Crystal & Space group & Case & Method & Remark & Result \\
\hline
Al6P5As & P-4m2, tetragonal & - & DFT-r2SCAN & - & density 2.590 g/cm³; mean distance to the nearest neighbour 2.382 Å; lattice constant a 3.898 Å; lattice constant c 16.53 Å; mean distance from the Al site to its 4 nearest neighbours 2.387 Å \\
SrPtSe6 & P-1, triclinic & - & DFT-r2SCAN & - & computed smallest direct gap 1.149 eV \\
L12 TiPd3 & - & (111) in-plane biaxial strain of +1.5% & AM05 & doubtful: the average over energy may be far from the value at the Fermi level itself, and can even change the other way & density of states within about 0.2 eV of the Fermi level 0.615 states/eV per atom \\
rocksalt ZrN & - & -1.5% [111] uniaxial strain & DFT-PBEsol & - & resistivity times mean free path, ρλ (in the basal plane) 6.577 10⁻¹⁶ Ω m²; resistivity times mean free path, ρλ (along c) 6.721 10⁻¹⁶ Ω m²; energy relative to the unstrained cell 2.804 meV/atom; uniaxial stress, positive in tension -5.005 GPa \\